Simulation summary

At the MACE-MPA-0 (machine-learned potential) level, ZrSiS4 in R-3m (remark: doubtful: it relaxed to a cell whose proportions differ from the given one's by over 8%) shows a heat of formation of -0.55 eV/atom.

At the DFT (PBE) level, rhombohedral ordered CdS₀.₅Se₀.₅ in R3m (ordered, space group R3m, 38% unlike pairs) shows a heat of formation of -0.62 eV/atom.

According to PET-OMAD-S (machine-learned potential), SiGe in C2/c has a heat of formation of 0.01 eV/atom.

At the DFT (PBE) level, orthorhombic VNbSi₂ in Pmmm (remark: doubtful: it includes the strain energy of another functional's geometry) shows a heat of formation of -0.29 eV/atom.

At the DFT (PBE) level, In3GaN3Sb in Pmm2 (remark: doubtful: it includes the strain energy of another functional's geometry) shows a heat of formation of 0.20 eV/atom.

At the DFT (PBEsol) level, KLaZr2O6 in Pmm2 shows a heat of formation of -3.31 eV/atom.

At the DFT (r2SCAN) level, MnFePd2 in Pmmm (remark: doubtful: it includes the strain energy of another functional's geometry) shows a heat of formation of -0.26 eV/atom.

At the DFT (PBE) level, Ge2HfZrO6 in P4/mmm (remark: doubtful: it includes the strain energy of another functional's geometry) shows a heat of formation of -2.23 eV/atom.

According to vdW-DF-cx, Ba2Zr2Se3Te3 in Amm2 (remark: doubtful: it includes the strain energy of another functional's geometry) has a heat of formation of -1.42 eV/atom.

At the PBE+rVV10L level, tetragonal ordered Sr₀.₅Ca₀.₅MnO₃ in P4/mmm (remark: not the ground state; doubtful: it includes the strain energy of another functional's geometry) shows a heat of formation of -2.31 eV/atom.

At the DFT (PBE) level, ZrSi2NbN4 in Cmmm shows a heat of formation of -0.40 eV/atom.

According to DFT (PBEsol), LiIrAu in Imma has a heat of formation of 0.00 eV/atom.

According to DFT (PBE), cubic ordered Na₂Se₀.₂₅S₀.₇₅ in Pm3̄m has a heat of formation of -1.07 eV/atom.

According to PET-MAD-S 1.6 (machine-learned potential), tetragonal ordered Zr₀.₅Ti₀.₅C in P4/mmm has a heat of formation of -0.95 eV/atom.

At the DFT (PBE) level, monoclinic Mg₆S₃Se₂Te in Cm (remark: doubtful: it includes the strain energy of another functional's geometry) shows a heat of formation of -1.26 eV/atom.

At the PET-OMat-S (machine-learned potential) level, monoclinic CoPtGeSi in P2₁ shows a heat of formation of -0.31 eV/atom.